HZO (Pc), manganese at the hafnium position, polar orthorhombic phase, Hf and Zr in alternate (001) planes, charge -2, spin 5/2, about C1 symmetry, nucleus: O with 2 Zr at 2.11 to 2.19 Å, 1 Mn at 2.17 Å and 1 Hf at 2.18 Å, 2.17 Å from the atom with the most spin by HSE06 -> principal ¹⁷O hyperfine value (smallest in size) -5.09 MHz, principal ¹⁷O hyperfine value (middle in size) -5.24 MHz, principal ¹⁷O hyperfine value (largest in size) -8.15 MHz, core-polarization part of the isotropic ¹⁷O hyperfine coupling 0.45 MHz
an N vacancy near the interface of Si3N4 on the polar faces of GaN, 1.8 Å into the amorphous Si3N4 from interface 2, the N face, (000-1), of GaN against Si3N4, at a site bonded to 3 Si by HSE06 (remark: one site in one model; a metastable level; this method missed its lab check; includes rebonding) -> vertical level above valence band of GaN (charge 0 to +1) 1.73 eV, relaxation energy after the vertical transition (charge 0 to +1) 1.32 eV, mass-weighted displacement ΔQ between the charge states (+1/0) 3.7 amu^½ Å
non-crystalline SiO$_2$ having 1.4 free OH groups per nm² of surface, one impact of a neutral 25 eV H atom, θ = 0° from the surface normal, impact parameter b = 0.34 Å (O, depth 0.6 Å) and 1.46 Å (Si, depth 1.2 Å), T$_{slab}$ = 0 K, depth = 0 at the topmost host atom, negative above by r2SCAN molecular dynamics (remark: one trajectory, not a mean; a learned potential made the glass) -> distance from the projectile to its nearest atom (at 0.1 fs) 2.82 Å, distance from the projectile to its nearest atom (at 1 fs) 2.20 Å, distance from the projectile to its nearest atom (at 2 fs) 1.58 Å, distance from the projectile to its nearest atom (at 2.9 fs) 0.98 Å, distance from the projectile to its nearest atom (at 3.8 fs) 0.57 Å, distance from the projectile to its nearest atom (at 4.1 fs) 0.62 Å
tetragonal tantalum (P4$_2$/mnm), C–vacancy complex, the lowest of the inequivalent Ta sites, equilibrium vacancy concentration, 1 bar each of CH$_4$ and H$_2$, compound formation suppressed by r2SCAN+rVV10 on rescaled r2SCAN geometries (remark: not checked against measurements) -> log10 of the solubility in C atoms per host atom (100 °C) -34.1, log10 of the solubility in C atoms per host atom (400 °C) -16.8, log10 of the solubility in C atoms per host atom (800 °C) -8.5
O vacancy near the interface of SiO$_2$ on polar 4H-SiC surfaces, 3.5 Å into the amorphous SiO2 from interface 1, the Si face, (0001), of 4H-SiC against SiO2, total charge 0, reaction: Si-Si + a free H atom → Si• + H-Si, or a bridge of H by r2SCAN+rVV10 + transition-state theory with a kT/h prefactor (remark: one path at one site in one model; the products have a lower arrangement; not checked against measurements) -> log10 of the zero-point-corrected reverse rate per second (at 125 °C) -10.1, log10 of the zero-point-corrected reverse rate per second (at 400 °C) -0.5
c-boron nitride, palladium interstitial, ground-state configuration along the migration path by PBEsol (remark: not checked against measurements) -> relaxation volume (charge 0) 22.1 Å³
Cl diffusion along the Σ11 (113)[1-10] symmetric tilt grain boundary in fcc Rh by RPBE (remark: the same calculation in r2SCAN missed its lab check) -> migration barrier of the pair of substitutional Cl and a vacancy on Rh sites (along [1-10]) 1.55 eV, migration barrier of the pair of substitutional Cl and a vacancy on Rh sites (along [33-2]) 2.06 eV, migration barrier of the Cl interstitial or interstitialcy (along [1-10]) 0.86 eV, migration barrier of the Cl interstitial or interstitialcy (along [33-2]) 1.28 eV
amorphous gallium zinc oxide with an atomic Ga:Zn ratio of 1:2, Zn atom (bonded to 4 O at 1.84 to 2.17 Å), non-defective cell, melt-quench realization 3 by r2SCAN with semicore states (remark: such values missed their lab check; a learned potential made the glass) -> quadrupole coupling C_Q of ⁶⁷Zn -29.8 MHz
gaseous GeMe3(SiCl3), name: trimethyl(trichlorosilyl)germane by binary-encounter-Bethe (BEB) theory on G0W0 levels//ωB97X-D3(BJ) (remark: not checked against measurements) -> total electron-impact ionization cross section at 70 eV 26.3 Å², total electron-impact ionization cross section at 100 eV 25.0 Å², total electron-impact ionization cross section at 200 eV 19.1 Å², total electron-impact ionization cross section at 500 eV 10.9 Å², total electron-impact ionization cross section at 1000 eV 6.49 Å²
aqueous Si-Si cleavage reaction between HF and the SiF$_3$-SiH$_2$OH cluster model of silicon, 3 added explicit waters, c(etchant) = 1 mol/L, along the associative path by ωB97M-V/SMD//B3LYP-D4 (remark: this method missed its lab check; the change with temperature is unreliable) -> Gibbs energy barrier at 80 °C (largest rise from the reactants or any minimum reached first, even off the path) 91.3 kJ/mol, log10 of the Eyring rate per bond in s⁻¹ (80 °C, 1 mol/L of etchant) -0.6
Ge–O bond cleavage in Ge(OH)$_3$-OGe(OH)$_3$ (a cluster model of GeO$_2$) by F⁻ in aqueous solution, 4 added explicit waters, c(etchant) = 1 mol/L, along the associative path by r2SCAN-D4/SMD//B3LYP-D4 (remark: this method missed its lab check; the change with temperature is unreliable) -> log10 of the Eyring rate per bond in s⁻¹ (80 °C, 1 mol/L of etchant) 5.5
luzonite Ga$_3$AlAs$_4$, lithium at the gallium position, ordered alloy, chemical potentials referenced to the elemental phases by r2SCAN with HSE06 band edges (remark: not checked against measurements) -> formation energy with Fermi level in mid gap 0.69 eV, most stable charge with Fermi level in mid gap -2 e
gas-phase dissociative ionization e⁻ + AsMe2(NHtBu) → AsMe2 + NHtBu⁺ (rearranged) + 2 e⁻ by r2SCAN-D4//ωB97X-D3(BJ) (remark: not checked against measurements) -> thermochemical threshold energy at 0 K 7.51 eV
the aqueous cleavage of the Si-Si bond of SiH3-SiH3 (a cluster model of silicon) by water, 1 further explicit water, in pure water, direct path with no adduct by ωB97M-V/SMD//B3LYP-D4 (remark: this method missed its lab check) -> electronic energy of the reactant complex relative to the separated reactants -10.9 kJ/mol, electronic energy of the transition state relative to the separated reactants (Si-O forms, Si-Si breaks and H transfer) 122.9 kJ/mol, electronic energy of the product complex relative to the separated reactants -85.4 kJ/mol
Br-doped ZnSe (F-43m, 6.9×10²⁰ cm⁻³, 3.12% of Se sites substituted), periodic charge-neutral doping, pristine r2SCAN lattice constants, SOC not included by LAK on r2SCAN geometries (remark: the same calculation in HSE06 missed its lab check; the sampled k-points may miss some valleys) -> Fermi level above the valence band edge 3.368 eV, rise of the absorption edge 1.169 eV, optical effective mass of the electrons 0.407 m_e, unscreened plasma energy 1.53 eV
monoclinic zirconia (P2$_1$/c), scandium at the zirconium position neighboring tantalum at the zirconium position, charge +1, spin 1/2, about C1 symmetry, nucleus: O with 1 Sc at 2.06 Å and 2 Zr at 2.07 to 2.12 Å, 2.84 Å from the atom with the most spin by r2SCAN on HSE06 geometries -> quadrupole coupling eQVzz/h of ¹⁷O 0.98 MHz, net spin on the atom (in its Voronoi cell) 0.062 electrons
surface reaction BH$_3$(ads) + Br(ads) → BH$_2$(ads) + HBr(ads) on Mo(321) bearing 6.3 preadsorbed Br per nm², surface cell area 1.11 nm² by rev-vdW-DF2 (remark: not checked against measurements) -> reaction energy (each species adsorbed separately) 1.51 eV
polar orthorhombic (Pca21) HfO$_2$ with Lu on 6.25% of the cation sites and compensating vacancies on 1.56% of the O sites, epitaxially strained to the (001) plane of the polar phase at 0% biaxial strain, in its own lowest-energy orientation, single Hf$_{30}$Lu$_2$O$_{63}$ SQS by r2SCAN+rVV10 (remark: not checked against measurements) -> shortest edge of the pseudocubic cell 5.029 Å, middle edge of the pseudocubic cell 5.067 Å, longest edge of the pseudocubic cell 5.238 Å
amorphous HfO2 with 6.7 F per nm², O atom (bonded to H and C, and to Hf of the surface; donating an H bond to F) of intact adsorbed iPrOH, coverage 0.84 per nm² by r2SCAN on r2SCAN+rVV10 geometries (remark: one small patch, and a learned potential made the glass; the surface is metastable, as it has a lower form; a bond of the surface opens) -> Bader charge of O (ground state) -1.25 e, Bader charge of O (with the core hole, counting its charge) -0.75 e, adsorbate's gain of Bader electrons with the core hole (which overstates the charge transfer) 0.16
the gas-phase ion-pair formation e⁻ + Sn(iPr)(NMe2) → Sn(iPr)⁻ + NMe2⁺ (rearranged) + e⁻ by ωB97M-V//ωB97X-D3(BJ) (remark: not checked against measurements) -> thermochemical threshold energy at 0 K 7.49 eV
Si$_2$N$_2$O/Si(001) stack, O vacancy (charge 0; 0.5 Å into the amorphous Si2N2O from the interface; nearest its centre are Si at 1.3 Å, Si at 1.3 Å and O at 2.0 Å) in a stack by PBEsol on HSE06 geometries (remark: atoms' shifts narrowly missed their lab check; one small model of the interface) -> initial-state Si 2p binding-energy shift caused by the defect (one atom 3.0 Å from the defect's centre) 0.18 eV, initial-state N 1s binding-energy shift caused by the defect (one atom 3.2 Å from the defect's centre) 0.00 eV, initial-state Si 2p binding-energy shift caused by the defect (mean over 2 atoms 3.4 Å from the defect's centre, the lower in value of 2 sorts there) -0.02 eV, initial-state Si 2p binding-energy shift caused by the defect (one atom 3.4 Å from the defect's centre, the higher in value of 2 sorts there) 0.11 eV, initial-state Si 2p binding-energy shift caused by the defect (one atom 3.6 Å from the defect's centre) -0.02 eV, initial-state O 1s binding-energy shift caused by the defect (one atom 3.7 Å from the defect's centre) 0.02 eV
OOH adsorbed on Ru(0001) precovered with 5.9 C2H5 per nm², 1.02 nm² cell by r2SCAN+rVV10//rev-vdW-DF2 (remark: the same calculation in rev-vdW-DF2 missed its lab check on clean surfaces; an adsorbed state may be short-lived; a bond is so stretched that an adsorbate may be little more than its pieces; includes a transfer of charge that depends on the cell, and is probably overstated) -> change in adsorption energy from the clean surface (positive if weaker) 0.68 eV
perovskite BaZrO$_3$ with 1 Zr replaced by C in a supercell of 8 formula units, space group Cm (No. 8), no stress by PBEsol (remark: not checked against measurements) -> lowest zone-center optical phonon (40-atom cell, no LO-TO splitting) 31 cm-1, highest zone-center optical phonon (40-atom cell, no LO-TO splitting) 1372 cm-1
wurtzite GaN (P63mc), Cd on Ga's site next to a vacancy of N, charge +1, spin 1/2, about Cs symmetry, nucleus: N with 4 Ga at 1.90 to 1.97 Å, 3.65 Å from the atom with the most spin, mean of 2 alike by PBEsol on HSE06 geometries (remark: this charge is never the stable one) -> isotropic ¹⁴N hyperfine coupling a 4.08 MHz, axial ¹⁴N hyperfine coupling b (A∥ = a + 2b) 1.47 MHz, quadrupole coupling eQVzz/h of ¹⁴N 0.63 MHz, net spin on the atom (in its Voronoi cell) 0.029 electrons
beta-Si3N4 (P63/m), Al on Si's site next to C on N's site, in its lowest form at each charge by r2SCAN (remark: not checked against measurements) -> relaxation volume (charge +1, Fermi level at the valence band top) 5.8 Å³, relaxation volume (charge +1, Fermi level at the conduction band bottom) 8.1 Å³
amorphous InGaZnO_x (In/Ga/Zn molar ratio 1/4/1), Ga atom (neighbours O at 1.82, 1.85, 1.88 and 1.88 Å; nearest metal Zn at 2.81 Å), non-defective cell, melt-quench realization 6 by r2SCAN (remark: not checked against measurements; a learned potential made the glass) -> initial-state Ga 1s binding-energy shift (relative to its element's mean in the defect-free film) -0.12 eV
amorphous indium gallium oxide with an atomic In:Ga ratio of 2:1, O atom (bonded to 1 In and 2 Ga; 3.73 Å from the defect) at interstitial H (charge +1; as a hydroxyl; nearest metals In at 2.3 Å, In at 2.6 Å, In at 2.7 Å, In at 2.7 Å and Ga at 3.0 Å) by LAK on r2SCAN geometries (remark: such values missed their lab check; a learned potential made the glass) -> quadrupole coupling C_Q of ¹⁷O 4.85 MHz
the gas-phase abstraction Rh(C2H4)2(acac) + O → Rh(CH3C(O)CHC(CH2)O)(C2H4)2 + OH, acac: acetylacetonate by r2SCAN-D4//ωB97X-D3(BJ) (remark: the same calculation in ωB97M-V missed its lab check on activation energies) -> activation enthalpy at 298 K (from separated reactants, triplet path) -27.5 kJ/mol
bare Al(111), C atom (in CO; bonded to O, and to Al of the surface) of the adsorbed product of the step CCTBA → CO* + C11H10Co2O5* (CCTBA dissociates at its Co-C bond), coverage 0.91 per nm² by RPBE ΔSCF on r2SCAN+rVV10 geometries (remark: its lab check passed, but had no case like this; the product may have lower forms) -> core-level C 1s binding energy (from the Fermi level, calibrated to one measured line) 285.56 eV
beta-Ga2O3 (C2/m), Ca on Ga's site next to interstitial Li, charge +1, spin 1/2, on the Ga site with 6 O at a mean 2.00 Å, about C1 symmetry, nucleus: O with 3 Ga at 1.86 to 1.95 Å, 2.77 Å from the atom with the most spin by HSE06 -> net p spin on the atom (in its PAW sphere) 0.034 electrons
amorphous indium gallium oxide with an atomic In:Ga ratio of 1:1, O atom (bonded to 4 Ga; to 3 Ga without the defect; 2.28 Å from the defect) at an O vacancy holding two H (charge +2; as one H on metal and a hydroxyl; the missing O was bonded to 3 Ga; nearest metals Ga at 1.9 Å, Ga at 2.0 Å, Ga at 2.4 Å, In at 3.3 Å and Ga at 3.3 Å) by HSE06 on r2SCAN geometries (remark: such values missed their lab check; a learned potential made the glass) -> quadrupole coupling C_Q of ¹⁷O 2.81 MHz
amorphous In-Zn oxide (In:Zn = 1:1), O atom (bonded to 2 In and 2 Zn; 3.08 Å from the defect) at an O vacancy (charge +2; the missing O was bonded to 3 In and 1 Zn; nearest metals In at 2.0 Å, Zn at 2.2 Å, In at 2.4 Å, In at 2.5 Å and In at 3.5 Å) by HSE06 on r2SCAN geometries (remark: such values missed their lab check; a learned potential made the glass) -> quadrupole coupling C_Q of ¹⁷O 3.68 MHz